First-principles data

HfZrO4 (space group Pc), (Al_{Zr}–H_{i}) defect complex, net spin 1 μB at charge +1 and 0 μB at charge 0 / HISS (remark: the same atoms are lower as another defect; the host also self-traps holes; such values missed their lab check) / vertical absorption energy for exciting a valence band electron to the defect at charge +1 2.59 eV
tetragonal MoSi2 (space group I4/mmm), O trapped at a vacancy of Si, O next to 2 Si and 1 Mo / PBEsol on rescaled r2SCAN geometries (remark: not checked against measurements) / binding energy Eb between the vacancy and the O interstitial (zero-point vibrations omitted, positive if binding is favourable) 1.99 eV / vacancy trap binding energy for the oxygen interstitial (attraction positive, r2SCAN ZPVE included) 2.02 eV
triclinic Ge4Se3S (space group P-1), Nb_{Ge}, an ordered alloy, on the 2i site with 1 S + 2 Se neighbours at a mean 2.53 Å / DFT-HSE06 (remark: less sure for a partly filled d or f shell; a charge may not be stable) / (+2/+1) thermodynamic transition level above the valence band edge 0.05 eV / (+2/+1) thermodynamic transition level below the conduction band edge 1.42 eV
amorphous In-Ga-Zn-O (In:Ga:Zn = 1:4:1), O atom (bonded to 1 In, 1 Ga and 1 Zn; 3.75 Å from the defect) at an O vacancy (charge 0; the missing O was bonded to 1 Ga and 2 Zn; nearest metals Zn at 1.5 Å, Ga at 1.7 Å, Zn at 1.9 Å, Ga at 3.2 Å and In at 3.6 Å) / DFT-r2SCAN (remark: not checked against measurements; a learned potential made the glass; includes a lasting rearrangement of the glass; with the core hole its sign may differ) / O 1s BE shift (initial state only) vs. mean O BE of the defect-free film 0.08 eV / initial-state ΔBE(O 1s) vs. the same atom without the defect -0.10 eV
NO adsorbed on bare Cu(100), coverage 0.99 per nm², intact / r2SCAN+rVV10 / shortest adsorbate–surface N–Cu distance 2.06 Å / maximum adsorption-induced N–O bond length change 0.083 Å
α-Al2O3 (space group R-3c), Ni_{Al}, charge -2, spin 1/2, about C1 symmetry, nucleus: Ni with 4 O at 1.97 to 2.24 Å, part of the defect and with the most spin / r2SCAN on HSE06 geometries / N↑ − N↓ in the atom's Voronoi cell 0.933 electrons
non-crystalline Ga-Zn oxide of metal composition Ga:Zn = 5:1, O atom (bonded to 3 Ga; 3.99 Å from the defect) at an O vacancy (charge 0; the missing O was bonded to 3 Ga and 1 Zn; nearest metals Ga at 1.6 Å, Ga at 1.8 Å, Ga at 2.1 Å, Zn at 2.7 Å and Ga at 3.5 Å) / DFT-r2SCAN (remark: such values missed their lab check; a learned potential made the glass) / electric quadrupole coupling constant C_Q of the O-17 nucleus 4.51 MHz / ηQ 0.64
Re/TaC(100) (single adatom, bare surface) / RPBE (remark: the same calculation in r2SCAN+rVV10 missed its lab check on barriers; functionals disagree on its spin) / hopping diffusion barrier E_hop along the lowest-barrier direction 0.321 eV
reaction Ru(acac)2(CO)2* → Ru(acac)2(CO)* + CO* on Ru(10-15) precovered with 5.9 CO per nm², 1.69 nm² cell, acac: acetylacetonate / harmonic transition-state theory on RPBE//rev-vdW-DF2 (remark: may be too fast, as any rise to the separated fragments isn't counted; the reactant is unbound in this method, so this means little) / log10 of the forward rate constant in s⁻¹ at 200 °C 12.0 / log10 of the forward rate constant in s⁻¹ at 300 °C 12.2 / log10 of the forward rate constant in s⁻¹ at 400 °C 12.2
chlorine substituting for oxygen in amorphous indium gallium zinc oxide (In:Ga:Zn = 2:3:1), mean over sites / HISS (remark: a learned potential made the glass; not checked against measurements; some of its traps are shallow in r2SCAN, and may ionise in a larger cell) / (+1/−1) thermodynamic transition level below the conduction band edge -0.28 eV
ZnTe (F-43m) with Na on 1.56% of the Zn sites (2.8×10²⁰ cm⁻³), periodic array of neutral dopants, at the undoped r2SCAN+rVV10 lattice / DFT-r2SCAN (remark: not checked against measurements) / ⟨Δa/a⟩ expected on full cell relaxation 0.137 % / Δa/a per unit doping concentration 4.93 Å³ / calculated ΔEg from dopant-induced strain only -0.021 eV
gaseous AlMeEt, name: ethyl(methyl)aluminium / binary-encounter-Bethe (BEB) theory on G0W0 levels//ωB97X-D3(BJ) (remark: not checked against measurements) / total electron-impact ionization cross section Q_ion(50 eV) 13.1 Å² / total electron-impact ionization cross section Q_ion(70 eV) 13.3 Å² / total electron-impact ionization cross section Q_ion(100 eV) 12.5 Å² / total electron-impact ionization cross section Q_ion(200 eV) 9.50 Å² / total electron-impact ionization cross section Q_ion(500 eV) 5.38 Å² / total electron-impact ionization cross section Q_ion(1000 eV) 3.21 Å²
ZnO(0001) (wurtzite, hydroxylated, 5.6 bridging OH/nm²), surface Zn atom (bonded to 3 O, and to O of the adsorbate; 1.3 Å below the adsorbate-free surface's top heavy atom; one of 2 alike) beside intact adsorbed CO2, coverage 0.92 per nm² / r2SCAN ΔSCF on r2SCAN+rVV10 geometries (remark: the slab has an unscreened polarization field; the slab's own field lowers the top's lines by roughly 0.2 eV against the substrate's; its calibration, in a metal, may not carry over; a bond of the surface opens) / binding energy Eb of the zinc 2p3/2 level with respect to the vacuum level of the surface without adsorbates (calibrated to one measured line) 1024.19 eV
wurtzite AlN(0001) film sandwiched between Ti-terminated TiN(111) electrodes under short-circuit conditions, 8 cation planes thick, rock-salt TiN strained to fit the film, abrupt single-domain model, with 1/3 N added for each outermost cation at its top interface / LDA on r2SCAN+rVV10 geometries (remark: not checked against measurements; such voltages were far off in lab checks, mostly with the wrong sign) / internal bias voltage at zero displacement field (top minus bottom electron barrier height) 0.62 V
the reaction CH3CH(CH3)OH* → CH3CH(CH3)O* + H* on Rh(111) precovered with 1.9 (MeCp) per nm², 1.57 nm² cell / harmonic transition-state theory on RPBE//rev-vdW-DF2 (remark: any barrier to entering the layer is left out; may be too fast, as any rise to the separated fragments isn't counted) / decadic logarithm of the reactive sticking coefficient at 300 °C in the absence of blocking by the layer -12.2
antiparallel bilayer of CdI2-type PbBr2 with its upper layer shifted 1/6 of the cell's long diagonal from AbC CbA stacking, sites lettered from the bottom, anions in capitals, AbC AcB is at 1/3 / r2SCAN+rVV10 (remark: not checked against measurements) / total energy relative to the AbC AcB stacking 55.08 meV per unit cell / vertical distance between the nearest atomic planes of adjacent layers 3.538 Å / potential step ΔV (upper minus lower vacuum) -4.9 mV